First-principles data

Sr₄Ge₅Si₂ in P2/m, monoclinic was studied in r²SCAN, where its formation energy equals -0.50 eV/atom.
BaSn₂S₅ in Pccn, orthorhombic was studied in r2SCAN+rVV10, where its electron density of states mass equals 0.46 m_e, its effective density of conduction states at 300 K equals 7.8e+18 per cm³, its distance to the next conduction band equals 0.11 eV, its hole mass equals 2.5 m_e, its hole density of states mass equals 4.2 m_e and its effective density of valence states at 300 K equals 2.1e+20 per cm³.
Ag₂CdZn₃Ga₂S₈ in P1, triclinic was studied in HSE06, where its calculated least direct gap equals 2.67 eV and its calculated band gap with spin-orbit coupling equals 2.66 eV.
BaAl₂O₄ in Ama2, orthorhombic was studied in r²SCAN, where its electron mass (along c) equals 0.43 m_e, its electron mass (along b) equals 0.50 m_e and its electron mass (along a) equals 0.50 m_e.
Fe₆GeSi in P4/mmm, tetragonal was studied in r²SCAN, where its mean Bader charge (Fe) equals 0.09 e, its mean Bader charge (Ge) equals -0.35 e and its mean Bader charge (Si) equals -0.19 e.
Within r²SCAN, Fe₂Pt₃Au in P4/mmm, tetragonal is found to have a magnetisation of 0.98 T and a spin polarisation at Fermi level of -54 %.
Within r²SCAN, RhCu₄Zn in C2/m, monoclinic is found to have an interband ε2 (0.5 eV) of 34, an interband ε2 (0.75 eV) of 29, an interband ε2 (1 eV) of 33, an interband ε2 (1.25 eV) of 31, an interband ε2 (1.5 eV) of 29 and an interband ε2 (2 eV) of 27.
Within r2SCAN+U, Cr₃Am(BO₃)₄ in C2, monoclinic is found to have a nearest neighbours (B–O) of 1.36 Å, a nearest neighbours (Cr–O) of 1.94 Å and a nearest neighbours (Am–O) of 2.38 Å.